Simulation summary

formula; space group; case; experimental value; theory; remark; CBM effective mass [mₑ]
α-Si3N4; P31c; +1.5% biaxial strain in the (0001) plane; Si3N4 (amorphous): electron mass = 0.5 m_e (film, approximate value); GFN1-xTB (tight binding); -; 0.80
rhombohedral AlBN₂; No. 160; under biaxial strain of -2% in the (0001) plane; -; PBEsol; -; 0.42
orthorhombic hafnium zirconium tin oxide (HfZr₂SnO₈); No. 38; -; -; PBEsol; -; 0.53
CuSbBr4; -; sheet; -; PW91; -; 0.36
Sr2BiTaO6; R-3; -; -; PBEsol; doubtful; 0.80
monoclinic ordered In₀.₈₇₅Al₀.₁₂₅P₀.₂₅As₀.₇₅; No. 6; P = 4 GPa; -; PBE; doubtful: the gap is so narrow that the bands may be inverted; 0.02
tetragonal ordered Sn₀.₁Si₀.₄Ge₀.₅; No. 82; +1% strain applied along the [100] axis; -; GFN1-xTB (tight binding); -; 0.32
orthorhombic hafnium tin oxide (Hf₃SnO₈); No. 42; -; -; PBE; -; 0.77
WO3; P4/nmm; +4.5% shear strain between [001] and [110]; unstrained WO3 (P21/c): electron mass = 0.9 m_e (298 K, approximate value); PBE; doubtful; 0.25
BaSrOTe; P4/mmm; -; -; LDA; -; 0.28
orthorhombic AlB₃N₂P₂; No. 25; -; -; PBEsol+D3(BJ); -; 0.49
rhombohedral ordered K₀.₅Li₀.₅BiO₃; No. 146; -; -; PBEsol; -; 0.98